DFT results

Crystal	Symmetry	System	Functional	Remark	Result
monoclinic ordered PtSi0.25Ge0.75	Pm, #6	6 GPa	SCAN	-	average DOS within approximately ±0.2 eV of the Fermi level 0.217 states/eV per atom
tetragonal Sr2FeO3Cl	P4/nmm, #129	AFM stacking of FM (100) layers	r²SCAN	doubtful	average DOS within approximately ±0.4 eV of the Fermi level 0.109 states/eV per atom